Calculated properties

compound  functional  result
Fm-3m Au(100) on Im-3m Ta(100)  r2SCAN+rVV10  work of separation 4.28 J/m²; shortest distance across 2.77 Å; contact potential 1.23 eV
InGaSb2(100) [zincblende (110)]/LaYO3(001) heterojunction  r2SCAN+rVV10 with HSE06 band edges  valence offset (film less substrate) 3.05 eV; conduction offset (film less substrate) -3.19 eV
cubic GeTe(100) with a CaO(100) overlayer  r2SCAN+rVV10  work of separation 0.432 J/m²; shortest distance across 3.26 Å; interface dipole -0.749 eV
P6/mmm LaCu2(0001) on R-3 Mo3Te4(01-12), fit 3  r2SCAN+rVV10  work of separation 1.66 J/m²; shortest distance across 2.54 Å; contact potential -0.968 eV